First-principles data

At the r2SCAN meta-GGA level, the (1 0 0) surface plane of Cu₃InSe₄ (space group I4̄2m, no. 121) (film thickness 8.4 Å) shows an electronic density of states near the Fermi level (within about 0.2 eV) of 0.618 states/eV per atom. At the DFT (PBEsol) level, the (0 0 1) surface plane of Ir₅Rh₄ (space group I4/mmm, no. 139) (film thickness 5.7 Å) (remark: doubtful) shows an electronic density of states near the Fermi level (within about 0.2 eV) of 1.438 states/eV per atom. According to DFT (PBEsol), the (112̄0) surface plane of ZrNb₃N₄ (space group P6̄m2, no. 187) (film thickness 4.5 Å) has an electronic density of states near the Fermi level (within about 0.2 eV) of 0.793 states/eV per atom. At the DFT (PBEsol) level, Sc₆FeSe₂ (space group P6̄2m, no. 189) shows an electronic density of states near the Fermi level (within about 0.2 eV) of 1.050 states/eV per atom, a polycrystalline shear modulus in the Voigt-Reuss-Hill approximation of 39.03 GPa, an isotropic Young's modulus in the Voigt–Reuss–Hill (VRH) scheme of 101.4 GPa, a C11 of 125.1 GPa, a C12 of 81.26 GPa and a C13 of 53.39 GPa. According to vdW-DF3-opt1, Ni₂Si (space group Fm3̄m, no. 225) has an electronic density of states near the Fermi level (within about 0.2 eV) of 0.686 states/eV per atom and a ⟨vF⟩ of 4.400 10⁵ m/s. At the DFT-LDA level, the (0001) surface of Sc2Pd2Sn (space group R-3m) (9.8 Å film) shows an electronic density of states near the Fermi level (within about 0.2 eV) of 0.793 states/eV per atom. At the DFT (PBEsol) level, the (1 0 0) surface plane of SrAg₃Ga₂ (space group C2/m, no. 12) (film thickness 14.8 Å) shows an electronic density of states near the Fermi level (within about 0.2 eV) of 0.418 states/eV per atom. At the r²SCAN+rVV10 level, the (1 1 0) surface plane of TiIrO₄ (space group I4₁md, no. 109) (film thickness 4.6 Å) shows an electronic density of states near the Fermi level (within about 0.2 eV) of 0.811 states/eV per atom. At the HSE06 hybrid DFT level, the (1 1 0) surface plane of InGaAsSb (space group P4mm, no. 99) (film thickness 8.1 Å) shows an electronic density of states near the Fermi level (within about 0.2 eV) of 0.118 states/eV per atom. According to DFT (PBEsol), the (0001) surface plane of Pd (space group R3̄m, no. 166) (film thickness 13.6 Å) has an electronic density of states near the Fermi level (within about 0.2 eV) of 2.260 states/eV per atom. At the r²SCAN+SOC level, the (1 1 0) surface plane of Ca₅Zn₄Ge (space group P4/mmm, no. 123) (film thickness 10.1 Å) shows an electronic density of states near the Fermi level (within about 0.2 eV) of 0.675 states/eV per atom. According to DFT (PBEsol), the (1 0 0) surface plane of TaNb₈ (space group I4/mmm, no. 139) (film thickness 19.6 Å) has an electronic density of states near the Fermi level (within about 0.2 eV) of 1.258 states/eV per atom. At the BLYP level, the (1 0 0) surface plane of ScRhAu₂ (space group I4̄m2, no. 119) (film thickness 6.1 Å) shows an electronic density of states near the Fermi level (within about 0.2 eV) of 0.587 states/eV per atom. At the r²SCAN+rVV10 level, Ru₄Rh₅ (space group I4/mmm, no. 139) shows an electronic density of states near the Fermi level (within about 0.2 eV) of 0.907 states/eV per atom. At the r2SCAN meta-GGA level, the (1 1 1) surface plane of In₃Sn (space group Pm3̄m, no. 221) (film thickness 5.4 Å) (remark: doubtful) shows an electronic density of states near the Fermi level (within about 0.2 eV) of 0.381 states/eV per atom. At the r²SCAN+SOC level, the (1 1 0) surface plane of Ta₈Au (space group I4/mmm, no. 139) (film thickness 20.4 Å) shows an electronic density of states near the Fermi level (within about 0.2 eV) of 0.904 states/eV per atom. According to r2SCAN meta-GGA, the (1 1 0) surface plane of Ru₂GeSi (space group Fm3̄m, no. 225) (film thickness 8.4 Å) (remark: doubtful) has an electronic density of states near the Fermi level (within about 0.2 eV) of 0.384 states/eV per atom. At the HSE06 hybrid DFT level, the (1 1 0) surface plane of MoIr (space group P4/mmm, no. 123) (film thickness 9.7 Å) shows an electronic density of states near the Fermi level (within about 0.2 eV) of 0.661 states/eV per atom. At the r²SCAN+D3(BJ)-ATM level, the (0 0 1) surface plane of Sr₃AgIn (space group Cmcm, no. 63) (film thickness 5.6 Å) (remark: doubtful) shows an electronic density of states near the Fermi level (within about 0.2 eV) of 0.920 states/eV per atom. At the r²SCAN+SOC level, the (112̄0) surface plane of TaMo₅ (space group P3̄m1, no. 164) (film thickness 6.7 Å) (remark: doubtful) shows an electronic density of states near the Fermi level (within about 0.2 eV) of 0.915 states/eV per atom. According to HSE06 hybrid DFT, a slab model of the (101) surface of Mn₃N₂ (thickness ≈ 11 Å, Cd substituted for the outermost Mn) has an electronic density of states near the Fermi level (within about 0.2 eV) of 0.251 states/eV per atom, a spin polarization ratio near the Fermi energy of -6.36 % and a maximum local spin moment of 3.300 Bohr magnetons. At the vdW-DF3-opt2 level, the (1 1 0) surface plane of NbRuRhAl (space group P4mm, no. 99) (film thickness 8.5 Å) shows an electronic density of states near the Fermi level (within about 0.2 eV) of 0.597 states/eV per atom. According to rev-vdW-DF2, the (0 0 1) surface plane of TaMoB (space group Cmcm, no. 63) (film thickness 6.3 Å) has an electronic density of states near the Fermi level (within about 0.2 eV) of 0.548 states/eV per atom. According to DFT-LDA, the (101̄0) surface plane of NiWP₂ (space group P6₃/mmc, no. 194) (film thickness 5.7 Å) has an electronic density of states near the Fermi level (within about 0.2 eV) of 0.686 states/eV per atom.